Q: What does r2SCAN give for the Gd-Ir compound GdIr$_5$ in P6/mmm?
A: The density is 17.91 g/cm³, the energy relative to the most stable decomposition products is 125 meV/atom, the cohesive energy E$_c$ is 6.90 eV per atom and the Fermi-level density of states is 1.22 per eV per atom.

Q: What does HSE06 give for BiCuO$_2$ (bismuth copper oxide) in R$\bar{3}$m?
A: The calculated band gap is 1.7 eV.

Task: estimate the r2SCAN result for ZnBeS$_2$ (zinc beryllium sulfide) in Pna2$_1$.
Answer: density 3.42 g/cm³, energy relative to the most stable decomposition products 14 meV/atom and cohesive energy E$_c$ 3.88 eV per atom

Q: What does r²SCAN+rVV10 give for α-CsHF2 in I4/mcm?
A: The atomic volume is 18 Å^3/atom.

Task: estimate the r2SCAN result for the (101) surface plane of BaNiGe (barium nickel germanide) in Pnma (no spin).
Answer: work function Φ 1.9 eV

Task: estimate the r²SCAN+rVV10 result for YPd3Se4 in Pm-3n.
Answer: magnetic moment per atom 0.0 Bohr magnetons per atom

Q: What does VASP (PBE) give for Pd on Pd(100) at +2% strain, at 540 K and 0.3 ML/s?
A: The intralayer diffusion barrier is 0.761 eV, the common logarithm of the number of islands per square centimeter is 12.09, the share of the seed surface remaining bare after 1 ML of growth is 10.9 % and the share of atoms swapped into the seed layer is 0.0 %.

Task: estimate the r2SCAN result for the Ba-Pa-Os compound BaPaOs$_2$ in Fm$\bar{3}$m.
Answer: density 14.07 g/cm³, cohesive energy E$_c$ 5.53 eV per atom and Fermi-level density of states 0.593 per eV per atom